Computed values

We ran DFT (PBEsol) on tetragonal MnFe2CuTe4 (P-42m) (remark: not the ground state) and found that its computed band gap is 0.0 eV. When Sc-site Hf (Hf_Sc) in cubic ScCoNiGa (F-43m) (1 out of 8) is calculated with HSE06 hybrid DFT, the average DOS within approximately ±0.4 eV of the Fermi level is 0.293 states/eV per atom, the electron spin polarization in an energy window around E_F is 36.12 %, the total spin moment m_s of the cell is 9.861 μ_B and the maximum site-projected spin moment is 1.615 μ_B. When trigonal ordered Rb0.5K2.5As (P3m1) is calculated with GW (G₀W₀@r2SCAN), the computed direct gap E_g,dir is 0.771 eV. When S-site P (P_S) (site 3 of 4) in triclinic RbSbS2 (P-1) (1 out of 16) is calculated with r2SCAN meta-GGA, the total spin moment m_s of the cell is 1 μ_B and the maximum site-projected spin moment is 0.393 μ_B.